Calculated properties

bare Ru(0001) surface, bis(hexafluoroacetylacetonato)copper adsorbed on a full inhibitor layer of (dimethylamino)trimethylsilane (bound by SiMe3(NMe2) → SiC5H14N* + ½ H2; 1.9 per nm²), less one molecule per cell,, slab cell with a surface area of 1.57 nm² | r²SCAN+rVV10 | shortest adsorbate–surface C–Ru distance (C of the adsorbate, Ru of the surface) 2.14 Å | vertical distance of the precursor's Cu above the undisturbed layer's highest heavy atom -1.6 Å | net molecular charge in the adsorbed state (Bader partitioning) -1.51 e